beta-Ga<sub>2</sub>O<sub>3</sub> (space group #12), Sn<sub>Ga</sub>, 4i Wyckoff site, 6 O neighbours, mean distance 2.00 Å by DD-RSH-CAM => minimum Sn–O interatomic distance in charge state +1 2.01 Å, off-center distance of the Sn dopant, charge state +1 0.02 Å
anatase TiO<sub>2</sub> (space group #141), Sn<sub>Ti</sub> by DD-RSH-CAM => minimum Sn–O interatomic distance in charge state +2 1.97 Å, off-center distance of the Sn dopant, charge state +2 0.13 Å, minimum Sn–O interatomic distance in charge state +1 2.00 Å, off-center distance of the Sn dopant, charge state +1 0.01 Å, minimum Sn–O interatomic distance in charge state 0 2.02 Å, off-center distance of the Sn dopant, charge state 0 0.00 Å